With r²SCAN+D3(BJ), we obtain for As2OSeS [P1] (-2.4% biaxial strain in the (010) plane) a maximum distance from As to its first-shell neighbors of 2.516 Å and a (010) out-of-plane strain of 0.884 %.

Calculations on Mg2Ni4AsP3 [Amm2] with DFT (r2SCAN) yield a maximum distance from As to its first-shell neighbors of 2.357 Å.

Calculations on AlIn3P2AsSb [P1] with hybrid DFT (HSE06) yield a maximum distance from As to its first-shell neighbors of 2.673 Å.

With hybrid DFT (HSE06), we obtain for In3AlAs2Sb2 [Cmm2] (+0.5% [010] uniaxial strain) a maximum distance from As to its first-shell neighbors of 2.684 Å and an average transverse strain of -0.132 %.

Calculations on BiAsSe [C2/m] (at a pressure of 0.5 GPa) with r²SCAN+D3(BJ) yield a maximum distance from As to its first-shell neighbors of 2.452 Å and a (V − V0)/V0 of -1.255 %.

Calculations on InGa3P3As [Amm2] (+1% [001] uniaxial strain) with hybrid DFT (HSE06) yield a maximum distance from As to its first-shell neighbors of 2.489 Å and an average transverse strain of -0.309 %.

With DFT (r2SCAN), we obtain for InAl2GaAsBi3 [Pm] (at a pressure of 2 GPa) a maximum distance from As to its first-shell neighbors of 2.648 Å and a (V − V0)/V0 of -3.856 %.

With DFT (r2SCAN), we obtain for NbAs2 [C2/m] ((100)-plane biaxial strain: -3%) a maximum distance from As to its first-shell neighbors of 3.101 Å and a (100) out-of-plane strain of 1.736 %.